Simulation summary

Formula  Symmetry  Case  Theory  Computed band-gap energy [eV]  lab value
Al₄PAs₂Sb  Pm, monoclinic  [001] axis strained by +2.4%, remaining dimensions unchanged  LDA  0.7  -
NbMo₃S₈  Pmm2, orthorhombic  +3% [001] uniaxial strain  LDA  0.0  -
CuSnO₂  -  sheet  GGA-PBEsol  0.0  -
Tl3AsSe3  R3m  at 3 GPa  GW (G₀W₀@PBE)  0.6  Tl3AsSe3 (R3m) at ambient pressure: band gap 1.3 eV